Computed values

RbMnRu$_2$O$_8$ in P$\bar{1}$
functional: r2SCAN shifted to the HSE06 gap
refractive index in the long-wavelength limit: 2.54
high-frequency dielectric constant: 6.47
RI at 589 nm: 3.86
static electronic birefringence: 0.499
589 nm birefringence: 2.252
absorption threshold for vertical transitions at α = 1 μm⁻¹: 1.90 eV

Na$_3$PaF$_8$ in I4/mmm
functional: r²SCAN
number of 6d electrons per protactinium atom in filled states: 1.3
centroid of the occupied Pa 6d PDOS (E$_{VBM}$ = 0): -2.75 eV
number of 5f electrons per protactinium atom in filled states: 1.3
centroid of the occupied Pa 5f PDOS (E$_{VBM}$ = 0): -1.62 eV
number of 2p electrons per fluorine atom in filled states: 5.5
centroid of the occupied F 2p PDOS (E$_{VBM}$ = 0): -1.43 eV

BaTeSe$_3$ in P2$_1$/c
functional: r2SCAN+rVV10
bulk elastic modulus: 31 GPa

NaMn(SO$_4$)$_2$ in P$\bar{1}$
functional: r2SCAN+U
energy above the convex hull: 0.0 meV atom⁻¹
density: 3.05 g cm⁻³

ScMgIrPd in P4mm
functional: r²SCAN
nearest-neighbour bond length d(Sc–Ir): 2.72 Å
nearest-neighbour bond length d(Mg–Ir): 2.74 Å
nearest-neighbour bond length d(Mg–Pd): 2.75 Å

Y$_2$PdS in Cmcm
functional: r²SCAN
absorption cross section per unit volume of a small sphere in water from 400 to 700 nm: 25 μm²/μm³
absorption cross section per unit volume of a small sphere in water from 700 to 1350 nm: 9.5 μm²/μm³

BaRhGa$_3$ in Imma
functional: r²SCAN
absorption cross section per unit volume of a small sphere in water from 400 to 700 nm: 13 μm²/μm³
absorption cross section per unit volume of a small sphere in water from 700 to 1350 nm: 4.1 μm²/μm³

KLiTe in P4/nmm
functional: r2SCAN+rVV10
B/G ratio: 1.70
longitudinal speed of sound: 3.50 km s⁻¹
transverse sound velocity: 2.01 km s⁻¹
Debye sound velocity v$_D$: 2.23 km s⁻¹
Debye temperature θ$_D$: 215 K
κ$_{ph}$,min: 0.44 W/m-K

BaIn$_3$Ga in Cmcm
functional: r²SCAN
number of 5p electrons per barium atom in filled states: 5.9
E$_F$-referenced center of mass of the occupied Ba 5p partial DOS: -14.22 eV
number of 5s electrons per indium atom in filled states: 1.1
E$_F$-referenced center of mass of the occupied In 5s partial DOS: -5.68 eV
number of 5p electrons per indium atom in filled states: 2.2
E$_F$-referenced center of mass of the occupied In 5p partial DOS: -3.07 eV

Sr$_2$YbTaO$_6$ in P2$_1$/c
functional: HSE06
theoretical minimum vertical gap between the valence and conduction bands: 5.21 eV

ordered Zr$_{0.5}$Ti$_{0.5}$Nb in P4mm
functional: r²SCAN
number of 4d electrons per zirconium atom in filled states: 3.1
E$_F$-referenced center of mass of the occupied Zr 4d partial DOS: -1.42 eV
number of 3d electrons per titanium atom in filled states: 2.8
E$_F$-referenced center of mass of the occupied Ti 3d partial DOS: -1.15 eV
number of 4d electrons per niobium atom in filled states: 4.4
E$_F$-referenced center of mass of the occupied Nb 4d partial DOS: -1.65 eV

C$_{13}$H$_{16}$N$_2$S in P$\bar{1}$
functional: r2SCAN+rVV10
density of states effective mass for electrons: 4.7 m_0
effective DOS N$_c$ (T = 300 K): 2.5e+20 per cm³
gap to the next-higher conduction band: 0.02 eV
effective mass of a hole (m*$_h$): 7.3 m_0
effective hole mass for density of states calculations: 6.6 m_0
valence-band effective DOS at 300 K: 4.3e+20 per cm³